- substitutional In on Si site 4 of plane 2, with 4 Si nearest neighbors, in sample 3 of an amorphous Ti$_{0.33}$Si$_{0.67}$ contact to Si: HSE06 + SOC segregation energy from the bulk -1.21 eV, shift of the electron barrier 0.313 eV